DFT results

Within ωB97X-D3(BJ), the reactant complex of the gas-phase protolysis WH(CH3O)Cp2 + CH3OH → W(CH3O)2Cp2 + H2 (singlet) is found to have a H–H distance (bond formed in the reaction) of 2.59 Å and a Mayer bond index for the H-H bond formed by the reaction of 0.00.